DFT results

| compound | space group | theory | magnetic moment [μ_B/atom] |
|---|---|---|---|
| Ge1 N4 Sn1 Zn2 | Pc, no. 7 | HSE06 | 0.0 |
| Fe7 Pt6 | R-3m, no. 166 | r2SCAN | 1.7 |